Calculated properties

At the r²SCAN level, SnZnIr [P4/nmm] shows a resistivity × MFP, worst axis of 16.3 ×10⁻¹⁶ Ω m².
According to r²SCAN, AlPt2TiCa [I-4m2] has a resistivity × MFP, worst axis of 23.9 ×10⁻¹⁶ Ω m².